DFT results

Within r2SCAN molecular dynamics, one impact of a neutral 25 eV Ar atom on (0001) face of α-quartz SiO₂ bearing 9.7 geminal Si–OH per nm², after 5.6 HCl per nm² were added (normal incidence, aimed 0.1 Å from the highest Si atom, on a line passing 1.22 Å from an Cl 0.6 Å above the top and 0.10 Å from an Si 1.1 Å below the top, slab at 0 K, at the moment of greatest force on the projectile) (remark: the total energy wasn't well conserved; one trajectory, not a mean) is found to have a kinetic energy of the projectile of 14.71 eV.
One impact of a neutral 50 eV Ar atom on Si(100)-(2×1), with one F on each dimer atom (incident along the normal, on a line that passes 1.28 Å from F 1.5 Å above the top and 1.26 Å from Si at the top, slab at 0 K, depths below the host's highest atom, negative above it) was studied in r2SCAN molecular dynamics (remark: one trajectory, not a mean), where its kinetic energy of the projectile (at 0.8 fs) equals 50.02 eV, its kinetic energy of the projectile (at 5 fs) equals 49.92 eV, its kinetic energy of the projectile (at 9.2 fs) equals 48.90 eV, its kinetic energy of the projectile (at 13.5 fs) equals 44.35 eV, its kinetic energy of the projectile (at 18.1 fs) equals 38.71 eV and its kinetic energy of the projectile (at 22.9 fs) equals 36.64 eV.